- CoCuCsF6 (C2/c): r2SCAN+U enthalpy of formation -2.33 eV atom⁻¹
- Mg2VO4 (P4122), element: Li: r2SCAN+U maximum lattice strain upon complete lithium intercalation 0.4 %, average Li insertion potential 2.31 V, Li intercalation capacity 157 mAh/g
- VGa2La2O7F (P4bm): r2SCAN+U maximum atomic magnetic moment μ_max 1.46 Bohr magnetons, saturation magnetic polarisation J_s 0.00 T, ferromagnetic stabilization energy relative to the lowest competing magnetic order -2.2 meV per magnetic atom
- Ga3SiCl6 (R3): r2SCAN+D4 volume 28.7 Å3/atom
- Sc2Hf2ZrPt5 (Cmcm): DFT (r2SCAN) magnetic moment 0.00 μB/atom
- NaLi3S2O8 (C2): hybrid DFT (HSE06) volume 11.2 Å3/atom
- TlGaAlF7 (C2/m): r2SCAN+rVV10 magnetic moment 0.00 μB/atom
- Li2GeO3 (Aem2): DFT (PBE) density 3.25 g/cm^3, formation energy ΔE_cp relative to the most competing phases 21 meV atom⁻¹, cohesive energy E_c 4.67 eV atom⁻¹; vs experiment: Li2GeO3 (orthorhombic, Cmc21): density = 3.53 g/cm³
- FeZnCs2O4 (I-4): r2SCAN+U enthalpy of formation -1.57 eV atom⁻¹
- LaUSe2 (R-3m): DFT (PBE) density 8.51 g/cm^3, formation energy ΔE_cp relative to the most competing phases 65 meV atom⁻¹, cohesive energy E_c 5.40 eV atom⁻¹, total density of states (TDOS) at E_F 1.99 per eV per atom
- RhPt3KO8 (R-3m): DFT (r2SCAN) bulk modulus B_0 52 GPa
- Cs2PbI2Cl2 (I4/mmm): r2SCAN with spin-orbit coupling r²SCAN spin-splitting energy ΔE at the VBM 0.000 meV, Rashba parameter at the VBM (r2SCAN) 0.00 eV Å, CBM spin splitting (r2SCAN) 0.000 meV, Rashba parameter at the conduction band minimum (r2SCAN) 0.00 eV Å, valence-band-edge valley splitting calculated with r²SCAN 0.000 meV
- TaRb2SbO6 (P-6m2): hybrid DFT (HSE06) calculated band-gap energy 4.30 eV
- Sn2Ni4La (I4/mcm): DFT (r2SCAN) magnetic moment 0.00 μB/atom
- ThTa7N2 (P4/mmm): DFT (r2SCAN) enthalpy of formation -0.39 eV atom⁻¹
- MnCo3P2 (Pmn21): DFT (r2SCAN) enthalpy of formation -0.52 eV atom⁻¹
- MnLaGe (P4/nmm): DFT (r2SCAN) enthalpy of formation -0.68 eV atom⁻¹
- VBa3O5 (P4/mmm): r2SCAN+U maximum atomic magnetic moment μ_max 0.78 Bohr magnetons, saturation magnetic polarisation J_s 0.00 T, ferromagnetic stabilization energy relative to the lowest competing magnetic order -55 meV per magnetic atom
- CrI2 (C2/m): constrained RPA (on PBEsol's bands without spin) U_cRPA (frontier d bands) 3.1 eV, constrained-RPA Hund's rule coupling in the frontier d manifold 0.41 eV, cRPA U/W ratio of the frontier d bands 2.01, ratio (cost of electron transfer between two ions)/(orbital broadening by hopping) 4.31
- CrB-type NbB: DFT (PBE) density 7.51 g/cm^3, formation energy ΔE_cp relative to the most competing phases -45 meV atom⁻¹, cohesive energy E_c 7.42 eV atom⁻¹, total density of states (TDOS) at E_F 0.25 per eV per atom; vs experiment: density = 7.5 g/cm³ (theoretical (X-ray) density)
- Fe2YP2 (I4/mmm): DFT (r2SCAN) elastic shear modulus 113.1 GPa, Young's modulus 253 GPa
- LaIrGe3 (I4mm): the RPA on formation and cohesion (on PBEsol's orbitals) compound formation energy from RPA total energies -0.71 eV atom⁻¹
- BaS·6H2O (Pmm2): r2SCAN+rVV10 enthalpy of formation -1.18 eV atom⁻¹
- ReVMnO7 (R3): DFT (r2SCAN) enthalpy of formation -2.05 eV atom⁻¹